Compound & Space group & Case & Method & Remark & Result \\
\hline
Eu₄Sb₂O & I4/mmm & +2.4% biaxial strain parallel to (001) & PBEsol & doubtful: the average over energy may be far from the value at the Fermi level itself, and can even change the other way & density of states within about 0.2 eV of the Fermi level 1.040 states/eV per atom \\
ZnMgSe₂ & Pmc2₁ & - & PBEsol & - & bulk modulus 56 GPa \\
Ba₃Cu₆SiGe₂ & C2/m & +1.5% biaxial strain parallel to (001) & SevenNet-0 (machine-learned potential) & - & energy relative to the unstrained cell 3.639 meV/atom; mean in-plane stress, positive in tension 1.720 GPa \\
CuP2MoSe6 & C2 & - & MVS & - & hole mass (harmonic mean over directions) 0.968 m_e; largest spin moment on one atom 2.411 μB \\
Pb₃Cd₂S₅ & R3̄m & - & MACE-MPA-0 (machine-learned potential) & - & shear modulus (Hill average) 20.39 GPa; Young's modulus (Hill average) 54.73 GPa; elastic constant C11 79.17 GPa; elastic constant C12 46.89 GPa; elastic constant C13 45.20 GPa; elastic constant C33 87.22 GPa \\
Mo₂IrO₆ & P3̄m1 & under 2.5 GPa & HSE06 & not the ground state & net magnetic moment 0.43 μB per atom \\
Ta₂GaSi & P6₃/mmc & - & r2SCAN & - & volume 17.4 Å³ per atom \\
Y2HfCu6 & P6/mmm & - & PBEsol & without LO-TO splitting & highest zone-center phonon frequency 261 cm⁻¹ \\
Ti₄PbC₂Se & P6̄m2 & - & PBEsol & - & density of states within about 0.2 eV of the Fermi level 0.460 states/eV per atom \\
C16H4F6P2O2 & P-1 & - & HSE06+D3 & - & volume 12.2 Å³ per atom \\
1T-VSeS & - & - & LDA & - & density of states within about 0.2 eV of the Fermi level 0.749 states/eV per atom; mean Fermi velocity 3.127 10⁵ m/s \\
SrCa₆ & R3̄ & - & r2SCAN & - & formation energy 0.02 eV per atom \\
Rb₂MgMnF₆ & P4/mmm & +1.5% biaxial strain parallel to (001) & PBEsol+U & not the ground state & largest spin moment on one atom 4.688 μB \\
YCo₃Ni₂ & P6/mmm & 120° spin configuration & PBEsol & - & density of states within about 0.2 eV of the Fermi level 1.775 states/eV per atom; largest spin moment on one atom 0.046 μB \\
MgBeMn₂Te₄ & Cm & +4.5% strain applied along the [010] axis & HSE06 & - & hole mass (harmonic mean over directions) 0.523 m_e; largest spin moment on one atom 4.498 μB \\
WVTe₄ & Cmm2 & - & r2SCAN+rVV10 & - & density 7.970 g/cm³; mean distance to the nearest neighbour 2.687 Å; lattice constant a 3.589 Å; lattice constant b 14.01 Å; lattice constant c 6.176 Å; mean distance from the V site to its 6 nearest neighbours 2.687 Å \\
Sc2PtGa & P4/mmm & - & PBEsol & doubtful: differences from other cells or methods may come from unequal k-meshes, smearings or other settings & shear modulus (Hill average) 47.36 GPa; Young's modulus (Hill average) 124.5 GPa; elastic constant C11 154.2 GPa; elastic constant C12 109.5 GPa; elastic constant C13 84.53 GPa; elastic constant C33 146.8 GPa \\
TaPt₂Pd & Pmmn & -1.6% biaxial strain parallel to (001) & MS-B86bl & - & density of states within about 0.2 eV of the Fermi level 0.413 states/eV per atom \\
SrCu₂O₂ & I4₁/amd & +1.5% strain applied along the [110] axis & MACE-MPA-0+D3(BJ) (machine-learned potential) & - & volume 14.5 Å³ per atom \\
Cu5In2Sn2 & P-3m1 & at 0.5 GPa & PBEsol & doubtful: the average over energy may be far from the value at the Fermi level itself, and can even change the other way & density of states within about 0.2 eV of the Fermi level 0.347 states/eV per atom \\
KCN5O2 & Cc & -1.5% biaxial strain in the (001) plane & PBEsol & doubtful & mean electron effective mass 5.47 electron masses \\
cubic CaSiO₃ perovskite & - & - & PBEsol & - & theoretical smallest direct gap 5.008 eV \\
TiNb2MoO6 & R3 & - & MS-PBEl & - & net magnetic moment 0.20 μB per atom \\
RuCoSi & P4/nmm & (001) in-plane biaxial strain of +3%, no out-of-plane cell relaxation & PBEsol+DMFT & - & largest lasting moment of a d shell in the paramagnet 0.332 μB; largest instantaneous moment of a d shell 1.523 μB; mass enhancement of the quasiparticles 1.501 \\